Calculated properties

reaction Ir(EtCp)* + H* → Ir* + EtCpH* on Ir(211), EtCpH: 1-ethylcyclopentadiene / harmonic transition-state theory on rev-vdW-DF2 (remark: this method missed its lab check on barriers; an adsorbate's ring lies on the surface, and has nearly left its metal; the saddle is only one stage's, and another may be higher; DFT didn't follow the whole path) / log10(k_f/s⁻¹) at 200 °C, per site at unit coverages -2.1 / log10(k_f/s⁻¹) at 300 °C, per site at unit coverages 0.6 / log10(k_f/s⁻¹) at 400 °C, per site at unit coverages 2.6
Al(N(CH3)2)2 + RuCl4 → Al(N(CH3)2)2Cl + RuCl3 (all species adsorbed, RuAl(110), Al/Ru termination) / harmonic transition-state theory on r²SCAN+rVV10//rev-vdW-DF2 (remark: the same calculation in rev-vdW-DF2 missed its lab check on barriers; the slab's lower magnetic state isn't used) / log10(k_f/s⁻¹) at 200 °C, per site at unit coverages 9.5 / log10(k_f/s⁻¹) at 300 °C, per site at unit coverages 10.1 / log10(k_f/s⁻¹) at 400 °C, per site at unit coverages 10.6 / 300 °C reverse rate constant per site at unit coverages, log10(k/s⁻¹) 8.7